First-principles data

| formula | case | theory | remark | result |
|---|---|---|---|---|
| AlN(10$\bar{1}$0) with all outermost Al and N atoms singly capped by F and H respectively | etch step *AlF + *NH + HF(g) + H2O(g) → *AlF-F + *NH-H + H2O(g) (HF splitting its H-F bond over AlF and NH, with H2O as the proton's relay), 0.93 nm² slab model | transition-state theory on RPBE//r2SCAN+rVV10 | not checked against measurements; the products lie above the transition state | log10 of the rate constant of crossing the barrier in s⁻¹ (from the adsorbed state, 25 °C) -20.8; log10 of the rate constant of crossing the barrier in s⁻¹ (from the adsorbed state, 250 °C) -7.1; log10 of the rate constant of crossing the barrier in s⁻¹ (from the adsorbed state, 600 °C) 0.1 |
| clean Si(001)-2×1 | reaction SiH3CH3(g) → SiH2CH3* + H* (dissociative adsorption; SiH2CH3 goes to the Ge atom and H to the Si atom) at neighbouring atoms of two dimers in one row (bare Si and bare Ge), 2.36 nm² cell | transition-state theory on rev-vdW-DF2//r2SCAN+rVV10 | r2SCAN+rVV10 missed its lab check on barriers; a state with two lone dangling bonds may have a lower, spin-polarized form | log10 of the rate constant of crossing the barrier in s⁻¹ (from the adsorbed state, 800 °C) 9.7; log10 of the rate constant of crossing the barrier in s⁻¹ (from the adsorbed state, 1000 °C) 10.1 |
| fluorinated (10$\bar{1}$0) facet of wurtzite-phase ZnO carrying 11.9 F per square nanometre | ligand transfer F* + Hacac → acac* + HF, which hands acac to a top Zn atom (originally bonded to 4 F and 1 O), A = 1.34 nm² per surface cell | transition-state theory on HSE06-D3(BJ)//r2SCAN+rVV10 | r2SCAN+rVV10 missed its lab check on barriers; a higher saddle may lie on the way; the products lie above the transition state; the surface is metastable, as it has a lower form | log10 of the rate constant of crossing the barrier in s⁻¹ (from the adsorbed state, 150 °C) 5.9; log10 of the rate constant of crossing the barrier in s⁻¹ (from the adsorbed state, 250 °C) 7.1; log10 of the rate constant of crossing the barrier in s⁻¹ (from the adsorbed state, 350 °C) 7.9 |
| Si(111) with a single hydrogen atom chemisorbed on each first-layer silicon atom | etch step (*Si)SiF3 + HF(g) + H2O(g) → *SiH + H2O(g) + SiF4(g) (HF breaking the last Si-Si back bond, with H2O as the proton's relay), 1.15 nm² slab model | transition-state theory on HSE06-D3(BJ)//r2SCAN+rVV10 | r2SCAN+rVV10 missed its lab check on barriers; a lower path may exist | log10 of the rate constant of crossing the barrier in s⁻¹ (from the adsorbed state, 25 °C) -16.6; log10 of the rate constant of crossing the barrier in s⁻¹ (from the adsorbed state, 250 °C) -5.0; log10 of the rate constant of crossing the barrier in s⁻¹ (from the adsorbed state, 600 °C) 1.1 |
| beta-Si$_3$N$_4$ (0001) surface, 6.0 NH$_2$/nm² + 6.0 NH/nm² | reaction N-H* + SiH3(NSi2H6) → N-SiH2(NSi2H6)* + H2 (first ligand exchange), lateral cell area of 1.50 nm² | transition-state theory on ωB97M-V//r2SCAN+rVV10 | r2SCAN+rVV10 missed its lab check on barriers | log10 of the rate constant of crossing the barrier in s⁻¹ (from the adsorbed state, 300 °C) -0.8; log10 of the rate constant of crossing the barrier in s⁻¹ (from the adsorbed state, 400 °C) 0.9 |
| otherwise H-passivated 4H-SiC(000$\bar{1}$) surface with bilayer-high steps | reaction BH3(g) → BH2* + H* (dissociative adsorption; BH2 goes to the C atom and H to the Si atom) at an atom of a step's edge and a top atom bonded to it (bare Si and bare C), lateral cell area of 2.62 nm² | transition-state theory on ωB97M-V//r2SCAN+rVV10 | r2SCAN+rVV10 missed its lab check on barriers | log10 of the rate constant of crossing the barrier in s⁻¹ (from the adsorbed state, 1100 °C) 12.3; log10 of the rate constant of crossing the barrier in s⁻¹ (from the adsorbed state, 1350 °C) 12.4; log10 of the rate constant of crossing the barrier in s⁻¹ (from the adsorbed state, 1600 °C) 12.4 |
| Mo(110) with 3.6 F per nm² on its terrace | etch step *MoF3 + *F → MoF4(g) (the Mo is an adatom, and takes F from the terrace), 1.12 nm² cell | transition-state theory on RPBE//r2SCAN+rVV10 | not checked against measurements; a structure isn't fully relaxed; the products lie above the transition state | log10 of the rate constant of crossing the barrier in s⁻¹ (25 °C) 8.6; log10 of the rate constant of crossing the barrier in s⁻¹ (250 °C) 10.4; log10 of the rate constant of crossing the barrier in s⁻¹ (600 °C) 11.3 |
| α-cristobalite SiO$_2$(101) terminated by 4.9 non-geminal single silanol groups per nm² | reaction O-Hf(C5H5)(NMe2)2* → O-HfH(C5H5)(NMe2)* + MeN=CH2 (β-hydride elimination; following O-H* + HfCp(NMe2)3 → O-Hf(C5H5)(NMe2)2* + HNMe2; the grafted Hf is bonded to one O of the surface), lateral cell area of 1.63 nm² | transition-state theory on RPBE//r2SCAN+rVV10 | not checked against measurements; a lower path may exist; the products lie above the transition state | log10 of the rate constant of crossing the barrier in s⁻¹ (100 °C) -13.0; log10 of the rate constant of crossing the barrier in s⁻¹ (200 °C) -7.5; log10 of the rate constant of crossing the barrier in s⁻¹ (300 °C) -3.9; log10 of the rate constant of crossing the barrier in s⁻¹ (400 °C) -1.4 |
| Cu(100) with 3.9 F per nm² on its terrace | etch step *CuF + *F → CuF2(g) (the Cu is an adatom, and takes F from the terrace), 1.01 nm² cell | transition-state theory on rev-vdW-DF2//r2SCAN+rVV10 | not checked against measurements; a higher saddle may lie on the way; the products lie above the transition state | log10 of the rate constant of crossing the barrier in s⁻¹ (25 °C) 10.1; log10 of the rate constant of crossing the barrier in s⁻¹ (250 °C) 11.3; log10 of the rate constant of crossing the barrier in s⁻¹ (600 °C) 11.9 |
| hydroxylated rutile SnO$_2$(110) with 4.7 terminal OH and 4.7 bridging OH per nm² | reaction O-H* + O-InMe2* → (O)2InMe* + CH4 (later ligand exchange; following O-H* + InMe3 → O-InMe2* + CH4; the grafted In is bonded to one O and one OH of the surface), lateral cell area of 1.29 nm² | transition-state theory on ωB97M-V//r2SCAN+rVV10 | r2SCAN+rVV10 missed its lab check on barriers; sensitive to the slab's thickness | log10 of the rate constant of crossing the barrier in s⁻¹ (100 °C) -3.3; log10 of the rate constant of crossing the barrier in s⁻¹ (200 °C) 0.2; log10 of the rate constant of crossing the barrier in s⁻¹ (300 °C) 2.5; log10 of the rate constant of crossing the barrier in s⁻¹ (400 °C) 4.1 |
| ZnF2(110) | ligand transfer F* + Si(CH3)4 → CH3* + SiF(CH3)3, which hands CH3 to a top Zn atom (originally bonded to 5 F), 1.65 nm² cell | transition-state theory on r2SCAN+rVV10 | this method missed its lab check on barriers | log10 of the rate constant of crossing the barrier in s⁻¹ (from the adsorbed state, 150 °C) -8.1; log10 of the rate constant of crossing the barrier in s⁻¹ (from the adsorbed state, 250 °C) -4.0; log10 of the rate constant of crossing the barrier in s⁻¹ (from the adsorbed state, 350 °C) -1.3 |
| hydroxylated hexagonal La2O3(0001), with 10.0 OH per nm² | reaction O-H* + AlMe2(OiPr) → O-AlMe(OiPr)* + CH4 (first ligand exchange), 1.20 nm² cell | transition-state theory on rev-vdW-DF2//r2SCAN+rVV10 | r2SCAN+rVV10 missed its lab check on barriers; a higher saddle may lie on the way | log10 of the rate constant of crossing the barrier in s⁻¹ (from the adsorbed state, 100 °C) 2.4; log10 of the rate constant of crossing the barrier in s⁻¹ (from the adsorbed state, 200 °C) 4.5; log10 of the rate constant of crossing the barrier in s⁻¹ (from the adsorbed state, 300 °C) 5.9; log10 of the rate constant of crossing the barrier in s⁻¹ (from the adsorbed state, 400 °C) 6.8 |